Simulation summary

Compound & Symmetry & Case & Functional & Remark & eQV_zz/h of the ⁹³Nb nucleus [MHz] \\
\hline
alpha-Al$_2$O$_3$ & - & Nb-for-Al substitution, charge 0, spin 1, about C3 symmetry, nucleus: Nb with 6 O at 2.04 to 2.13 Å, part of the defect and with the most spin & DD-PBE0 on HSE06 geometries & not checked against measurements & -125 \\
rutile SnO$_2$ & P4$_2$/mnm & Ga–Nb defect pair (Ga$_{Sn}$–Nb$_{Sn}$), charge +1, spin 1/2, about Cs symmetry, nucleus: Nb with 6 O at 1.86 to 2.09 Å, part of the defect, 4.81 Å from the atom with the most spin & DD-PBE0 on HSE06 geometries & not checked against measurements & 49.7 \\
monoclinic ZrO2 & P21/c & F on O's site next to Nb on Zr's site, charge 0, spin 1, on the O site with 3 Zr at a mean 2.09 Å, about C1 symmetry, nucleus: Nb with 6 O at 2.09 to 2.28 Å and 1 F at 2.22 Å, part of the defect and with the most spin & r2SCAN on HSE06 geometries & not checked against measurements & -44.1 \\